VCu2Au8 (C2/m)
functional: r²SCAN
mean atomic volume: 16.4 A^3/atom

Na3PoS2 (Ibam)
functional: r²SCAN+rVV10
mean atomic volume: 24.7 A^3/atom